MnIr2 (Cmmm), elements: metals | r²SCAN | lowest formation energy of an A_B + B_A antisite defect pair 0.32 eV
trigonal ordered GeTe₀.₂₅Se₀.₇₅ (P3m1), elements: metals | r²SCAN+rVV10 | lowest formation energy of an A_B + B_A antisite defect pair 1.72 eV
hexagonal Al₄GeC₄ (P6₃mc), elements: metals | r²SCAN | lowest formation energy of an A_B + B_A antisite defect pair 0.19 eV
orthorhombic Th₃NiSi₂ (Pnma) | r²SCAN | lowest formation energy of an A_B + B_A antisite defect pair 1.04 eV